We ran optPBE-vdW on Sn substituting for Si in LaPdSi [P63/mmc] (1 in 8) and found that its substitution energy E_sub is 0.26 eV. When Zn substituting for Cu in CuSnSb [F-43m] (1 in 8) is calculated with HSE06 (remark: doubtful: it includes the strain energy of another functional's geometry), the substitution energy E_sub is 0.33 eV. When a Cd atom occupying an Al lattice site (CdAl) (site 4 of 5) in trigonal Al5 Cu1 Ti4 [P3m1] (1 in every 20 substituted) is calculated with LDA (remark: doubtful: it includes the strain energy of another functional's geometry), the substitution energy E_sub is 0.85 eV. When a Sn atom occupying an As lattice site (SnAs) (site 6 of 6) in monoclinic As6 Ga8 P1 Sb1 [Pm] (1 in every 12 substituted) is calculated with PBEsol, the substitution energy E_sub is 1.35 eV. We ran PBEsol on a P atom occupying a S lattice site (PS) (next to 2 Ac, 1 La and 3 Rb) in monoclinic Ac1 La1 Rb2 S4 [P2/m] (1 in every 16 substituted) and found that its substitution energy E_sub is 3.44 eV. We ran MACE-MPA-0 (machine-learned potential) on a Si atom occupying a Ga lattice site (SiGa) (site 3 of 3) in tetragonal Ga1 In1 P2 [P-4m2] (1 in every 8 substituted) and found that its substitution energy E_sub is 0.95 eV. When a Ni atom occupying an Al lattice site (NiAl) in rhombohedral Al6 Ge5 [R-3c] (1 in every 24 substituted) is calculated with r2SCAN+rVV10, the substitution energy E_sub is 0.89 eV. When Bi substituting for Sn in PbSnO3 [R-3] (1 in 8) is calculated with r2SCAN+rVV10, the substitution energy E_sub is 3.28 eV.